Simulation summary

* farringtonite Mg₃(PO₄)₂ (space group P2₁/c): diffusion Monte Carlo on cohesion (with LDA's fixed nodes, against r2SCAN) correction by diffusion Monte Carlo to the cohesive energy -0.03 eV per atom
* beta-Bi₂Ti₄O₁₁, no spin: r2SCAN+rVV10 calculated band gap 2.50 eV [experimental value: Bi2Ti4O11 (monoclinic, C2/c): optical gap 3.24 eV (powder, UV-Vis diffuse reflectance)]
* Sr₂Mg(CO₃)₃ (space group P31c): r²SCAN magnetic moment 0.00 μB/atom
* MgB₂O₄ (space group C2/c): G0W0 with the Bethe-Salpeter equation (from r2SCAN) (remark: estimated for the indirect exciton, with the direct one at 9.85 eV) calculated optical gap by G0W0 and the Bethe-Salpeter equation 9.59 eV
* BaSr4O5 (space group C2/m): the RPA on formation and cohesion (on r2SCAN's orbitals) cohesive energy by the RPA 4.99 eV per atom, formation energy by the RPA -2.97 eV per atom
* ZnNi9O10 (space group P-1): HSE volume 9.2 Å³/atom
* LuMn₂Ga₂C (space group P4/mmm): r²SCAN shear modulus 72.6 GPa, Young's modulus 181 GPa
* Ru2FeSi (space group Fm-3m): r²SCAN density 9.38 g/cm³, energy above competing phases -75 meV/atom, cohesive energy 5.94 eV/atom, states at Fermi level 0.51 per eV per atom
* YCrB₄ (space group Pbam): r2SCAN+rVV10 magnetic moment 0.00 μB/atom
* Mo₆Fe₇ mu phase(01-12): r²SCAN surface energy 2.66 J/m2
* Ti4MoCo (space group P3m1), double counting: fixed, bands: pbesol, kelvin: 600: PBEsol+DMFT at 600 K with a fixed double counting, paramagnetic paramagnet's gap by DMFT 0.0 eV, mass enhancement by DMFT 1.29, electronic heat capacity coefficient γ by DMFT, per formula unit 29.3 mJ/(mol K²), paramagnet's largest lasting local moment along one axis by DMFT 0.51 μB, largest instantaneous local moment along one axis by DMFT 1.75 μB
* HfMoN₂ (space group Pnma): r²SCAN shear modulus 174 GPa, Young's modulus 439 GPa
* ε-Ti₂N: PBEsol+DMFT at 600 K magnetic ions' share of the states at the poorer edge of the gap by DMFT, taken as 0 if there is no gap or a wide band sets it 0.00 %
* Bi₄MnFe₃O₁₂ (space group P1): r2SCAN+U shear modulus 40 GPa, Young's modulus 100 GPa
* CaMn₃V₄O₁₂ (space group C2/m): r2SCAN+U largest atomic moment 3.77 μB, magnetisation 1.09 T, size of the spin polarisation at Fermi level 100 %, lead of parallel spins over the best other order 17 meV per magnetic atom
* Ca₅Si₂N₆ (space group C2/c): r2SCANh calculated least direct gap 3.54 eV, density 3.08 g/cm³, energy above competing phases -33 meV/atom